Simulation summary

ordered CdS0.5Se0.5 in #8 by r2SCAN meta-GGA -> lattice parameter a 15.69 Å, unit cell dimension b 4.255 Å, unit-cell edge length c 10.12 Å
LiBeAs in P4/nmm, (001) surface, 12.1 Å film by vdW-DF-C09 -> theoretical lowest direct bandgap 1.325 eV
hexagonal NbSi2, (0001) slab, film thickness 11.0 Å by DFT (PBEsol) -> workfunction 4.14 eV; vs experiment: NbSi2 (P6222): work function 4.34 eV
ScB2, (11-20) surface slab, about 11 Å thick, with zirconium in place of the outermost scandium by DFT (PBEsol) -> D(E) averaged from about 0.2 eV below to about 0.2 eV above EF 0.409 states/eV per atom
periclase (MgO), (001) slab, film thickness 6.3 Å by r2SCAN meta-GGA -> VBM depth below vacuum 5.45 eV; vs experiment: MgO (Fm-3m): ionisation energy 9.1 eV (UPS)
Y2TaNbO8 in #5, Ba replacing Y (site 1 of 2), on 1 of 4 sublattice sites by DFT (PBEsol) -> lattice parameter a 7.117 Å, unit cell dimension b 11.11 Å, unit-cell edge length c 5.102 Å, ⟨dNN⟩ (dopant site, 8-fold coordination) 2.577 Å, relative variation of the volume per atom 5.879 %
ordered W0.5Mo0.5Te2 in #8, ultrathin sheet, thickness 1 layer by vdW-DF2 -> VBM depth below vacuum 5.08 eV
ZrTiPt2Sn2 in #160, neutral antisite Pt on the Zr sublattice, 24-site supercell by HSE06 hybrid DFT -> theoretical maximum bandgap in the neighbourhood of the Fermi energy 0.650 eV, theoretical E_LUMO − E_HOMO 0.085 eV
NaScF4 in R-3m by DFT (PBE) -> lattice parameter a 3.775 Å, unit-cell edge length c 18.48 Å, ρ_calc 3.145 g/cm³, ⟨dNN⟩ 2.151 Å, mean bond length at the Na site for 8-fold coordination 2.475 Å
Ru3Ag in #123, (110) slab, film thickness 3.8 Å by DFT (PBEsol) -> D(E) averaged from about 0.2 eV below to about 0.2 eV above EF 1.762 states/eV per atom
TiTaW in #74 by DFT (PBEsol) -> D(E) averaged from about 0.4 eV below to about 0.4 eV above EF 0.782 states/eV per atom
GaAsP2 in #8, ultrathin sheet, thickness 1 layer by PBE0@PBE -> theoretical band gap Eg 1.77 eV
sinoite (Si2N2O), (010) slab, film thickness 11.0 Å by DFT (PBEsol) -> CBM depth below vacuum 3.48 eV
fluorite-type PtAl2 in Fm-3m, neutral Al vacancy, 48-atom cell by DFT (PBE) -> D(E) averaged from about 0.4 eV below to about 0.4 eV above EF 0.385 states/eV per atom
Ni6CuIn2Au3 in Pmm2 by r2SCAN meta-GGA (remark: doubtful: it includes the strain energy of another functional's geometry) -> mixing energy relative to Ni6CuIn5 and Ni6CuAu5 in the Pmm2 structure -21.45 meV atom⁻¹
Ga2O3, (0001) surface slab, with a thickness of about 9 Å by DFT (PBE) -> VBM depth below vacuum 6.88 eV
ScInN2 in C2/m, neutral Sc vacancy, 32-atom cell, from the pure elements by DFT (PBEsol) -> defect formation enthalpy ΔHf 8.99 eV
YAlN2 in #156 by PET-MAD-S 1.6+D3(BJ) (machine-learned potential) -> mean atomic volume 14.0 A^3/atom
Ga2Al2Se3S3 in #8 by DFT (PBEsol) -> mean bond length at the S site for 3-fold coordination 2.404 Å, mean bond length at the Se site for 3-fold coordination 2.463 Å
marcasite-type RuAs2 in #58, neutral O interstitial defect, Ru-rich environment, 24 atoms per supercell by DFT (PBE) (remark: doubtful: it includes the strain energy of another functional's geometry) -> defect formation enthalpy ΔHf 1.12 eV
W3S4Se2 in #8, ultrathin sheet, thickness 1 layer by PBE+D3(BJ) (remark: doubtful) -> CBM depth below vacuum 3.35 eV
r-BN, ultrathin sheet, 3L by r²SCAN+rVV10 (remark: doubtful) -> CBM depth below vacuum 1.32 eV; vs experiment: BN (cubic, F-43m): electron affinity -0.3 eV
Cd2HgSeTe2 in P3m1, (11-20) surface, 4.5 Å film by PET-OMat-S+D3(BJ) (machine-learned potential) -> γ_surf 0.29 J m⁻²
GaAl5N6 in #146, neutral Al-site vacancy (site 1 of 3), 48-site supercell by r2SCAN meta-GGA -> total spin moment ms of the cell 3 μB, largest single-site spin moment (m_max) 0.466 μB